the θ-CuAl<sub>2</sub> (112)[1-10] symmetric tilt grain boundary with Ru replacing Al (1.21 solutes per nm² of boundary) was studied in GGA-PBEsol (remark: not checked against measurements; may include another fault beside the boundary; a lower structure may exist; a lower, rearranged form isn't counted), where its E<sub>seg</sub> (best site, relative to the matching site in bulk CuAl<sub>2</sub>, negative if bound) equals -1.12 eV.